* InGaZnO₄ in a low-density amorphous state at 4.75 g/cm³, O atom (bonded to 1 In, 1 Ga and 2 Zn; to 1 In, 1 Ga and 1 Zn without the defect; 2.97 Å from the defect) at interstitial H (charge +1; as a hydroxyl; nearest metals Ga at 2.4 Å, In at 2.6 Å, Zn at 2.8 Å, Ga at 3.2 Å and Zn at 3.3 Å): HSE06 on r2SCAN geometries (remark: such values missed their lab check; a learned potential made the glass) ¹⁷O NMR quadrupolar coupling parameter C_Q 2.68 MHz
* amorphous indium gallium zinc oxide with an atomic ratio of In:Ga:Zn = 1:3:2, O atom (bonded to 3 Ga; 3.65 Å from the defect) at an O vacancy holding one H (charge -1; as H on metal; the missing O was bonded to 1 In and 2 Ga; nearest metals Ga at 1.5 Å, Ga at 1.7 Å, In at 2.7 Å, Zn at 3.1 Å and In at 3.5 Å): LAK on r2SCAN geometries (remark: such values missed their lab check; a learned potential made the glass; metals trap two of the electrons, and in HSE06 such forms are almost never as stable as charge +1) ¹⁷O NMR quadrupolar coupling parameter C_Q 4.71 MHz
* amorphous In-Ga-Zn oxide (In:Ga:Zn = 4:2:3), O atom (bonded to 1 In and 2 Ga; 2.59 Å from the defect) at interstitial H (charge +1; as a hydroxyl; nearest metals Ga at 2.4 Å, In at 2.7 Å, Ga at 2.8 Å, In at 2.8 Å and In at 2.8 Å): LAK on r2SCAN geometries (remark: such values missed their lab check; a learned potential made the glass) ¹⁷O NMR quadrupolar coupling parameter C_Q 5.65 MHz
* amorphous indium gallium zinc oxide with an atomic ratio of In:Ga:Zn = 2:1:1, O atom (bonded to 2 Ga and 2 Zn; 2.92 Å from the defect) at an O vacancy (charge 0; the missing O was bonded to 2 Ga and 1 Zn; nearest metals Zn at 1.5 Å, Ga at 1.6 Å, Ga at 2.3 Å, Ga at 2.5 Å and Ga at 3.4 Å): DFT (r2SCAN) (remark: such values missed their lab check; a learned potential made the glass; the sign means little, as η is near 1) ¹⁷O NMR quadrupolar coupling parameter C_Q 2.27 MHz, ηQ 0.98